{"formula": "MgHf2Zn2", "sg": "P4/mbm, No. 127", "xc": "r²SCAN", "mean Bader atomic volume of magnesium [Å3]": 6.7, "mean Bader atomic volume of hafnium [Å3]": 19.4, "mean Bader atomic volume of zinc [Å3]": 23.6}
{"formula": "Rh4Ir3Cu", "sg": "C2/m, No. 12", "xc": "r²SCAN", "mean Bader atomic volume of rhodium [Å3]": 13.4, "mean Bader atomic volume of iridium [Å3]": 15.1, "mean Bader atomic volume of copper [Å3]": 10.2}
{"formula": "Y2IrO6", "sg": "P42/mnm, No. 136", "xc": "r²SCAN", "mean Bader atomic volume of yttrium [Å3]": 12.6, "mean Bader atomic volume of iridium [Å3]": 10.6, "mean Bader atomic volume of oxygen [Å3]": 14.2}
{"formula": "Zr6C5", "sg": "C2/m, No. 12", "xc": "r²SCAN", "mean Bader atomic volume of zirconium [Å3]": 13.7, "mean Bader atomic volume of carbon [Å3]": 15.1}